First-principles data

Crystal & Functional & Remark & Harmonic specific heat at 100 K [kJ/(kg K)] & Harmonic specific heat at 150 K [kJ/(kg K)] & Harmonic specific heat at 200 K [kJ/(kg K)] & Harmonic specific heat at 250 K [kJ/(kg K)] & Harmonic specific heat at 300 K [kJ/(kg K)] & Harmonic specific heat at 400 K [kJ/(kg K)] \\
\hline
a-Si$_{20}$S$_{53}$Te$_{27}$ & r²SCAN+rVV10 & a learned potential made the glass & 0.235 & 0.294 & 0.334 & 0.361 & 0.379 & 0.401 \\